amorphous SiO2 with 4.1 OH per nm², band of the Si-O stretch of OH bonded to Si (mixed with the antisymmetric Si-O stretch of O bonded to two Si; the lower in wavenumber of 2 such; one mode per cell) at the reacting site after the step O-H* + O-Si(nPr)Cl2* → (O)2Si(nPr)Cl* + HCl (earlier: Si(nPr)Cl3 binds at O-H and loses Cl as HCl), 1.5 nm² cell by r2SCAN+rVV10 (remark: one small patch, and a learned potential made the glass; the product may have lower forms) → average length of the bonds undergoing the stretching vibration 1.612 Å, Cartesian IFC between the bonded atoms in the bond direction 29.4 eV/Å², band composition (share of the assigned motion) 63 %
clean Ru(0001), band of the symmetric C-H stretch of CH2 bonded to C and three Ru (one mode per cell) at the reacting site after the step ZnEt* → Zn* + Et* (earlier: ZnEt2 dissociates at its bond to Et), computational cell 1.0 nm² in area by r2SCAN+rVV10 (remark: the product may have lower forms) → average length of the bonds undergoing the stretching vibration 1.154 Å, Cartesian IFC between the bonded atoms in the bond direction 17.0 eV/Å²
(0001)-oriented α-Al2O3 with a hydroxylated surface (15.3 bridging OH sites/nm²), band of the Hf-O stretch of O bonded to two Al and Hf (mixed with the Al-O stretch of O bonded to two Al and Hf; one mode per cell) at the reacting site after the step O-H* + HfBr4 → O-HfBr3* + HBr, computational cell 1.4 nm² in area by rev-vdW-DF2 (remark: the product may have lower forms) → average length of the bonds undergoing the stretching vibration 1.980 Å
Ir(111) with 0.25 ML of O in fcc hollows, (2×2), band of the C-C stretch of CH bonded to two C and Ru (mixed with the bend of CH bonded to two C and Ru; the 4th highest in wavenumber of 4 such; one mode per cell) at the reacting site after the step Ru(EtCp)2 → C14H17Ru* + H* (Ru(EtCp)2 dissociates at a C-H bond of an ethyl's CH3), computational cell 1.0 nm² in area by PBEsol (remark: the product may have lower forms) → average length of the bonds undergoing the stretching vibration 1.433 Å
β-Si3N4(0001) with 6.0 NH2/nm² and 6.0 NH/nm², band of the antisymmetric N-H stretch of weakly hydrogen-bonded NH2 bonded to Hf and Si (mixed with the N-H stretch of weakly hydrogen-bonded NH bonded to two Si; one mode per cell) at the reacting site after the step N-H* + Hf(NMe2)4 → N-Hf(NMe2)3* + HNMe2, computational cell 1.5 nm² in area by rev-vdW-DF2 (remark: the product may have lower forms) → average length of the bonds undergoing the stretching vibration 1.026 Å